compound & space group & system & measured & functional & remark & result \\
\hline
HfTa$_2$C$_3$ & No. 12 & - & - & SevenNet-l3i5 (machine-learned potential) & - & E$_{form}$ -0.80 eV atom⁻¹ \\
scheelite-type CaMoO4 & I41/a & - & a = 5.23, c = 11.44 Å, density 4.35 g/cm³ (tetragonal, 298 K) & DFT-PBE & - & unit-cell edge length a 5.289 Å; c-axis length 11.57 Å; crystal density 4.103 g cm⁻³; mean distance to the closest neighbouring atom 1.903 Å \\
HfZrW$_2$Nb$_2$ & No. 44 & - & - & SevenNet-0 (machine-learned potential) & - & bulk modulus K 173 GPa \\
AlGaP$_2$ & No. 115 & -2.25% [110] uniaxial strain & - & rSCAN & - & frequency of the lowest Γ-point optical mode (negative values denote imaginary frequencies) 129.1 cm⁻¹ \\
RbMg$_2$AsSe & No. 119 & -1% biaxial strain parallel to (001) & - & PET-OMAD-S+D3(BJ) (machine-learned potential) & - & atomic volume 30.2 A^3/atom \\
NaNbN2 & R-3m & - & - & DFT-r2SCAN & - & atomic volume 11.9 A^3/atom \\
GaAlAsSb & No. 156 & - & - & PET-OMAD-S (machine-learned potential) & without LO-TO splitting & highest-frequency Γ mode without LO–TO splitting 319 cm⁻¹ \\
MnFeNi$_6$ & No. 123 & - & - & PET-OMat-S (machine-learned potential) & without LO-TO splitting & highest-frequency Γ mode without LO–TO splitting 283 cm⁻¹ \\
Na$_3$V$_6$N$_{11}$ & No. 100 & -2% [100] uniaxial strain & - & DFT-PBEsol & - & atomic volume 13.7 A^3/atom \\
Li$_4$Sb$_3$Br$_3$ & No. 8 & - & - & MACE-MPA-0 (machine-learned potential) & - & atomic volume 30.8 A^3/atom \\
Zn$_2$SeTe & No. 6 & Pm ordered phase, 44% dissimilar pairs & - & DFT-PBEsol & - & crystal density 5.608 g cm⁻³; mean distance to the closest neighbouring atom 2.484 Å; unit-cell edge length a 7.158 Å; unit cell dimension b 4.140 Å; c-axis length 10.11 Å; angle between the a and c axes of the conventional cell 90.09 degrees \\
Ge3Si2 & R3m & -2.4% biaxial strain in the (0001) plane, other dimensions held & - & GFN1-xTB (tight binding) & - & energy relative to the unstrained structure 16.80 meV per atom; average of the two in-plane principal stresses (tension taken as positive) -5.094 GPa \\